formula, symmetry, method, remark, result
monoclinic SnMgN2, #8, HSE06, -, average electron effective mass 0.17 m_0
orthorhombic Hf2N2BrI, #25, LDA, doubtful, directional harmonic mean hole mass ⟨1/m_h*⟩⁻¹ 0.389 m_0